AlSb (F-43m, no. 216), uniaxial ε_[111] = +2.25%, ε_⊥ = 0 by DFT-PBEsol -> nearest-neighbor distance averaged over all atoms 2.680 Å, smallest first-neighbour distance of antimony 2.680 Å, maximum first-shell Sb–neighbour separation r_max 2.703 Å
RuRhAgCu (F-43m, no. 216), cell parameters taken from RuRhAgAl by DFT-PBEsol -> nearest-neighbor distance averaged over all atoms 2.644 Å, ⟨d⟩ from the Cu site to its 8 NNs 2.644 Å
ordered Hf0.5Ti0.5B (P4/mmm, no. 123), cell parameters taken from HfTiC2 by DFT-PBEsol -> nearest-neighbor distance averaged over all atoms 2.228 Å, ⟨d⟩ from the B site to its 6 NNs 2.234 Å
Sr2Pb (Pnma, no. 62), cell parameters taken from Sr2Sn by DFT-PBEsol -> nearest-neighbor distance averaged over all atoms 3.349 Å, ⟨d⟩ from the Pb site to its 9 NNs 3.520 Å
MgHgS2 (P-4m2), +2% biaxial strain in the (001) plane, other dimensions held by DFT-PBEsol -> nearest-neighbor distance averaged over all atoms 2.507 Å, smallest first-neighbour distance of sulfur 2.484 Å, maximum first-shell S–neighbour separation r_max 2.575 Å
NbC (P6_3/mmc, no. 194), cell parameters taken from NbN by DFT-PBEsol -> nearest-neighbor distance averaged over all atoms 2.193 Å, ⟨d⟩ from the C site to its 6 NNs 2.193 Å
L12 Pt3In (Pm-3m), -1.5% biaxial strain in the (001) plane, other dimensions held by DFT-PBEsol -> nearest-neighbor distance averaged over all atoms 2.781 Å, smallest first-neighbour distance of indium 2.781 Å, maximum first-shell In–neighbour separation r_max 2.802 Å
Al4PSb3 (R3m), on the lattice of Al4PAs3 by DFT-PBEsol -> nearest-neighbor distance averaged over all atoms 2.407 Å, ⟨d⟩ from the Sb site to its 4 NNs 2.485 Å